Computed values

Q: What does r2SCAN give for the (31-2) surface of Fe5Ni7 [C2/m] (ending in Fe5Ni7 over Fe5Ni7)?
A: The average surface stress (f$_{xx}$ + f$_{yy}$)/2 (positive in tension) is 2.2 N/m.

Q: What does r2SCAN give for the (111) facet of B2 MnNi (terminated by half a plane of Ni over Mn)?
A: The average surface stress (f$_{xx}$ + f$_{yy}$)/2 (positive in tension) is 2.5 N/m.